Computed values

DFT (PBEsol) predicts that Ba substituting for Ca in CaPtSi3 (I4mm) (1 in 5) has an average DOS within approximately ±0.4 eV of the Fermi level of 0.292 states/eV per atom.
DFT (r2SCAN) gives B substituting for C in Nb2C (P-3m1) (under -1% of biaxial strain in the (0001) plane, 1 in 9) an average DOS within approximately ±0.4 eV of the Fermi level of 0.427 states/eV per atom.
AM05 predicts that Fe on the Co site (Fe_Co) in cobalt telluride CoTe (P63/mmc) (25% Fe doping) (remark: doubtful: the average over energy may be far from the value at the Fermi level itself, and can even change the other way) has an average DOS within approximately ±0.4 eV of the Fermi level of 0.909 states/eV per atom.
DFT (PBEsol) gives a neutral Ti vacancy defect (Vac_Ti) in δ′-NTi2 (calculated in a cell of 30 atoms) an average DOS within approximately ±0.4 eV of the Fermi level of 0.579 states/eV per atom.
rSCAN gives Pb2GeSn (R3m) an average DOS within approximately ±0.4 eV of the Fermi level of 0.197 states/eV per atom.
AM05 gives intermetallic TaMo2Cu2Al6 (Cm) an average DOS within approximately ±0.4 eV of the Fermi level of 0.471 states/eV per atom.
optB88-vdW predicts that neutral antisite Se on the S sublattice (Se_S) (site 1 of 3) in NbS3SeW (P3m1) (calculated in a cell of 24 atoms) has an average DOS within approximately ±0.4 eV of the Fermi level of 0.377 states/eV per atom.
DFT (PBEsol) gives Zn on the Al site (Zn_Al) (next to 4 Al and 8 Pt) in intermetallic Pt5Al3 (Pbam) (1-in-12 replacement) an average DOS within approximately ±0.4 eV of the Fermi level of 0.245 states/eV per atom.
DFT (PBEsol) predicts that C on the N site (C_N) (site 2 of 4) in titanium nitride Ti8N5 (P-4m2) (1-in-10 replacement) has an average DOS within approximately ±0.4 eV of the Fermi level of 0.540 states/eV per atom.
DFT (r2SCAN) gives Pd at a substitutional site (Pd_Ag) in fcc Ag (12.5% Pd doping) (remark: doubtful) an average DOS within approximately ±0.4 eV of the Fermi level of 0.252 states/eV per atom.
DFT (r2SCAN) predicts that the tin germanide SnGe2 (C2/m) has an average DOS within approximately ±0.4 eV of the Fermi level of 0.042 states/eV per atom.
DFT (PBE) gives neutral antisite Cu on the Al sublattice (Cu_Al) in intermetallic AuCuAl4 (I422) (calculated in a cell of 24 atoms) an average DOS within approximately ±0.4 eV of the Fermi level of 0.354 states/eV per atom.